Ga5P2As2Sb (space group R3m), +1% biaxial strain in the (10-10) plane
functional: r2SCAN meta-GGA
lowest zone-center optical phonon frequency (negative if imaginary): 41.51 cm-1

Ga5AlP4As2 (space group P3m1), +1% uniaxial strain along [11-20]
functional: r2SCAN meta-GGA
lowest zone-center optical phonon frequency (negative if imaginary): 44.77 cm-1

Hf2IrAg (space group P4/mmm)
functional: MACE-MPA-0 (machine-learned potential)
lowest zone-center optical phonon frequency (negative if imaginary): -44.70 cm-1

Tl2SCl6 (space group Immm), on the lattice of K2SCl6
functional: HSE06 hybrid DFT
lowest zone-center optical phonon frequency (negative if imaginary): 27.24 cm-1

PF5 (space group P63/mmc), at 1.5 GPa
functional: vdW-DF2
remark: doubtful: the differences between the cells may be largely numerical noise or rounding
lowest zone-center optical phonon frequency (negative if imaginary): 60.38 cm-1

CdPbSSe (space group P3m1), on the lattice of CdHgSSe
functional: DFT (PBEsol)
lowest zone-center optical phonon frequency (negative if imaginary): -39.62 cm-1

TiWSi2C4 (space group P3m1)
functional: PET-OMAD-S (machine-learned potential)
lowest zone-center optical phonon frequency (negative if imaginary): 90.32 cm-1

LaPtZn (space group P-6m2)
functional: rev-vdW-DF2
lowest zone-center optical phonon frequency (negative if imaginary): 66.58 cm-1

YAu2Al (space group Fm-3m)
functional: DFT (PBEsol)
lowest zone-center optical phonon frequency (negative if imaginary): 65.99 cm-1

KGaGeS4 (space group I-4), on the lattice of KGaSnS4
functional: DFT-LDA
lowest zone-center optical phonon frequency (negative if imaginary): 72.62 cm-1

MgO (space group P42/mnm)
functional: DFT (PBEsol)
lowest zone-center optical phonon frequency (negative if imaginary): 103.2 cm-1

Al5PBi2Sb2 (space group R3m), +0.8% biaxial strain in the (0001) plane
functional: PET-OMat-S (machine-learned potential)
lowest zone-center optical phonon frequency (negative if imaginary): 29.72 cm-1

Zr2VFe3 (space group R-3m), at 12 GPa
functional: DFT (PBEsol)
lowest zone-center optical phonon frequency (negative if imaginary): 155.7 cm-1

Mo5Pt (space group Cmmm)
functional: r2SCAN meta-GGA
lowest zone-center optical phonon frequency (negative if imaginary): 55.47 cm-1

RbZnP (space group P-6m2)
functional: DFT (PBEsol)
lowest zone-center optical phonon frequency (negative if imaginary): 79.13 cm-1
direction-averaged lattice contribution to the thermal conductivity at 300 K: 4.568 W/m·K
κL (⊥ c, 300 K): 5.881 W/m·K
c-axis phonon thermal conductivity κph at T = 300 K: 1.942 W/m·K
κl,avg (300 K, no isotope scattering): 4.782 W/m·K

MgZn2S3 (space group Imm2)
functional: r2SCAN meta-GGA
lowest zone-center optical phonon frequency (negative if imaginary): 88.15 cm-1
direction-averaged lattice contribution to the thermal conductivity at 300 K: 16.69 W/m·K
κl,avg (300 K, no isotope scattering): 17.25 W/m·K

YFeB2O6 (space group R-3)
functional: PET-OMat-S (machine-learned potential)
remark: not the ground state
lowest zone-center optical phonon frequency (negative if imaginary): 135.3 cm-1

BeCu2BrCl3 (space group Cm), -2.4% biaxial strain in the (010) plane, other dimensions held
functional: r2SCAN meta-GGA
lowest zone-center optical phonon frequency (negative if imaginary): 51.55 cm-1

TaRhAgCu (space group F-43m)
functional: PET-OMat-S (machine-learned potential)
lowest zone-center optical phonon frequency (negative if imaginary): 115.6 cm-1

AgCuZnGeTe4 (space group I-4), -1.5% biaxial strain in the (001) plane
functional: DFT (PBEsol)
lowest zone-center optical phonon frequency (negative if imaginary): 39.41 cm-1

SrAgBi (space group I41md)
functional: DFT (PBEsol)
lowest zone-center optical phonon frequency (negative if imaginary): 25.73 cm-1

BeCdSi2As4 (space group I-4), -1.5% uniaxial strain along [001]
functional: PET-OMAD-S (machine-learned potential)
lowest zone-center optical phonon frequency (negative if imaginary): 70.75 cm-1

Ca2La4Sn2ON (space group I4/mmm)
functional: HSE06 hybrid DFT
lowest zone-center optical phonon frequency (negative if imaginary): 53.19 cm-1

Ga6Se5S (space group P3m1), +2.4% uniaxial strain along [1-100], other dimensions held
functional: rVV10
lowest zone-center optical phonon frequency (negative if imaginary): 15.51 cm-1